DFT results

compound; space group; functional; calculated density [g/cm3]; signed distance to the hull of all other phases (positive above) [meV atom⁻¹]; crystal binding energy relative to isolated atoms [eV/atom]
triclinic GeKS₅Ta; No. 2; r²SCAN+rVV10; 3.90; -10; 4.58